First-principles data

Zr<sub>2</sub>TiMo<sub>3</sub>N<sub>6</sub> (zirconium titanium molybdenum nitride) (P312), neutral molybdenum vacancy (site 2 of 3), supercell size: 36 atoms | HSE06 | density of states within about 0.4 eV of the Fermi energy: 0.277 states/eV per atom
Ni<sub>2</sub>FeGeO<sub>6</sub> (R3), germanium-site aluminum, substitution level 1/4 | r2SCAN (remark: doubtful: the cells may differ in a second way, such as a distortion that only some of them made, so their differences needn't come from the stated change) | density of states within about 0.4 eV of the Fermi energy: 0.202 states/eV per atom